First-principles data

r2SCAN run on an interstitial O2 molecule in amorphous InGaZnO4, charge -2, as a peroxide ion, with O bonded to Zn at 1.91 Å, In at 2.23 Å, Zn at 2.41 Å, and O bonded to Zn at 1.93 Å, Ga at 2.00 Å (remark: a learned potential made the glass) finished: oxygen–oxygen bond length = 1.490 Å, harmonic frequency of the defect's highest localized mode with the host clamped = 860 cm^-1, average Bader charge of those O atoms = -0.72 e